Calculated properties

crystal	case	method	remark	result
the gas-phase oxidative addition Ru(PhEt) + NH3 → RuH(PhEt)(NH2)	PhEt: ethylbenzene	ωB97M-V//ωB97X-D3(BJ) (ωB97X-V for some structures)	this method missed its lab check on activation energies	activation enthalpy at 298 K relative to the separated reactants on the singlet surface 28.1 kJ/mol
Pd/1H-MoTe2 monolayer with one upper-face Te monovacancy (one Pd atom, no substrate)	at the transition state for passing through	r2SCAN+rVV10	-	z (mid-plane of the sheet = 0) -2.10 Å; net Bader charge of Pd -0.29 e; Hirshfeld magnetic moment of Pd 0.00 Bohr magnetons; total spin moment of the cell 0 Bohr magnetons; shortest palladium–tellurium distance 2.43 Å; shortest palladium–molybdenum distance 2.55 Å